Calculated properties

Sc$_4$SiSe$_3$ [No. 65]; DFT (PBEsol); volume 19.7 Å³ per atom